Calculated properties

We ran DD-r2SCAN on a substitutional rhodium impurity at the gallium site in 3C-GaP (overall spin moment 2 μB when the defect charge is 0, 3 μB when it is -1, metastable arrangement when it is 0) and found that its transition level above valence band (0/-1) is 0.95 eV and its transition level below conduction band (0/-1) is 1.40 eV.